Simulation summary

## amorphous InGaZnO4 (cooled at 270 K/ps), O atom (bonded to 2 In and 1 Ga; 3.17 Å from the defect) at an O vacancy holding one H (charge +1; as H on metal; the missing O was bonded to 2 In and 1 Ga; nearest metals Ga at 1.9 Å, In at 2.3 Å, In at 2.6 Å, Zn at 2.8 Å and In at 3.1 Å)
HSE06 on r2SCAN geometries results
remark: such values missed their lab check; a learned potential made the glass
¹⁷O quadrupole coupling C_Q (eQV_zz/h): 4.59 MHz